First-principles data

When the point defect Ga_Si in Ge3N8Si3 [P-6, #174] (substituted fraction x = 1/6) is calculated with PBEsol (remark: doubtful: the moment doesn't fit the electron count, so bands are partly filled on this k-mesh), the theoretical largest energy gap near the Fermi level is 2.959 eV and the theoretical HOMO-LUMO energy gap ΔEHL is 0.000 eV.
We ran PBE+D3(BJ) on As3Ga4P [P-43m, #215] and found that its polycrystalline longitudinal elastic wave velocity vl is 5.160 km/s, its transverse elastic wave velocity in the polycrystal is 2.969 km/s and its elastic Debye temperature θD is 347.7 K.
When the 2H delafossite copper gallium oxide(11-20) surface (thickness t = 5.9 Å) is calculated with PBEsol, the valence band maximum below the vacuum level is 4.96 eV.
We ran LDA on δ-titanium hydride [Fm-3m, #225] and found that its near-Fermi-level density of states (DOS, window half-width ≈ 0.4 eV) is 0.472 states/eV per atom.
When B1 niobium carbide is calculated with PBEsol (remark: doubtful), the near-Fermi-level density of states (DOS, window half-width ≈ 0.4 eV) is 0.364 states/eV per atom.
We ran AM05 on the NiPdSi2(010) surface [Pmn2_1, #31] (thickness t = 5.3 Å) (remark: doubtful: it includes the strain energy of another functional's geometry) and found that its surface energy σ is 2.01 J m⁻².
When a neutral Si vacancy (site 1 of 5) in SnSi5 [P21/m] (24-atom cell, Sn-rich) is calculated with PET-OMAD-S (machine-learned potential), the E_form is 2.05 eV.
We ran PBE on P substituting for Te (site 1 of 4) in Cd3HgTe4 [R3m] (1 in 16) and found that its substitutional energy is 1.47 eV.